Computed values

wurtzite gallium(III) nitride in P63mc, no. 186, As–vacancy defect pair (As_N–V_N), charge 0, spin 1/2, about Cs symmetry, nucleus: Ga with 2 N at 1.96 to 1.97 Å, 1 As at 2.31 Å and 1 Ga at 2.61 Å, 3.15 Å from the atom with the most spin by DFT-HSE06 (remark: the isotropic part lacks core polarization) -> smallest-magnitude principal value of the ⁶⁹Ga hyperfine tensor 1018 MHz, middle principal value of A(⁶⁹Ga) by magnitude 1020 MHz, ⁶⁹Ga A-tensor eigenvalue of largest magnitude 1120 MHz
beta-Ga2O3 in C2/m, F on O's site next to N on O's site, charge +1, spin 1/2, on the O site with 3 Ga at a mean 1.91 Å and the O site with 3 Ga at a mean 1.87 Å, about C1 symmetry, nucleus: Ga with 1 N at 1.93 Å and 4 O at 1.94 to 2.08 Å, 1.93 Å from the atom with the most spin by DFT-HSE06 (remark: the isotropic part lacks core polarization) -> smallest-magnitude principal value of the ⁶⁹Ga hyperfine tensor -130 MHz, middle principal value of A(⁶⁹Ga) by magnitude -136 MHz, ⁶⁹Ga A-tensor eigenvalue of largest magnitude -138 MHz
ZB gallium(III) arsenide, N–vacancy defect pair (N_As–V_As), charge 0, spin 1/2, about C1 symmetry, nucleus: Ga with 3 As at 2.49 to 2.60 Å and 1 Ga at 2.90 Å, 4.12 Å from the atom with the most spin by DFT-HSE06 (remark: this charge is never the stable one; the isotropic part lacks core polarization) -> smallest-magnitude principal value of the ⁶⁹Ga hyperfine tensor 296 MHz, middle principal value of A(⁶⁹Ga) by magnitude 298 MHz, ⁶⁹Ga A-tensor eigenvalue of largest magnitude 319 MHz
InGaZnO4 in P2/m, Sb on Ga's site, Ga and Zn ordered in rows, charge +1, spin 1/2, about Cs symmetry, nucleus: Ga with 4 O at 1.87 to 1.91 Å, 3.28 Å from the atom with the most spin by DFT-HSE06 (remark: this charge is never the stable one; the isotropic part lacks core polarization) -> smallest-magnitude principal value of the ⁶⁹Ga hyperfine tensor 40.7 MHz, middle principal value of A(⁶⁹Ga) by magnitude 41.0 MHz, ⁶⁹Ga A-tensor eigenvalue of largest magnitude 44.8 MHz